Formula & Symmetry & Case & Theory & Result \\
\hline
orthorhombic thallium indium iodide (TlIn$_{2}$I$_{3}$) & Cmcm & (010)-oriented surface & r²SCAN+rVV10 & adsorption energy of CO by the try's functional -0.084 eV; length of the adsorbed CO's bond 1.127 Å \\
monoclinic hafnium fluoride (HfF$_{4}$) & C2/c & - & r2SCAN meta-GGA & adsorption energy of CO by the try's functional -0.33 eV; length of the adsorbed CO's bond 1.118 Å \\
AgMnBr4 & P21/c & (11-1) surface & r²SCAN+rVV10 & adsorption energy of CO by the try's functional -0.395 eV; length of the adsorbed CO's bond 1.123 Å \\
trigonal Pt$_{3}$Sb$_{4}$Se$_{2}$ (0001) & P31m & - & r²SCAN+rVV10 & adsorption energy of CO by the try's functional -0.34 eV \\
monoclinic cesium mercury bromide (CsHgBr$_{3}$) & C2/c & (010)-oriented surface & r²SCAN+rVV10 & adsorption energy of CO by the try's functional -0.244 eV \\
tetragonal thallium tin bromide (TlSn$_{2}$Br$_{5}$) & I4/mcm & (101)-oriented surface & r²SCAN+rVV10 & adsorption energy of CO by the try's functional -0.265 eV; length of the adsorbed CO's bond 1.126 Å \\
monoclinic sodium hafnium fluoride (Na$_{5}$Hf$_{2}$F$_{13}$) & C2/m & (20$\bar{1}$)-oriented surface & r2SCAN meta-GGA & adsorption energy of CO by the try's functional -0.207 eV; length of the adsorbed CO's bond 1.123 Å \\
orthorhombic neodymium hafnium fluoride (NdHf$_{2}$F$_{11}$) & Ibam & (010)-oriented surface & r2SCAN meta-GGA & adsorption energy of CO by the try's functional -0.317 eV; length of the adsorbed CO's bond 1.121 Å \\
monoclinic barium magnesium fluoride (Ba$_{2}$Mg$_{3}$F$_{10}$) & C2/m & (100)-oriented surface & r2SCAN meta-GGA & adsorption energy of CO by the try's functional -0.245 eV; length of the adsorbed CO's bond 1.125 Å \\
tetragonal cesium tin bromide (CsSn$_{2}$Br$_{5}$) & I4/mcm & (110)-oriented surface & r²SCAN+rVV10 & adsorption energy of CO by the try's functional -0.236 eV; length of the adsorbed CO's bond 1.125 Å \\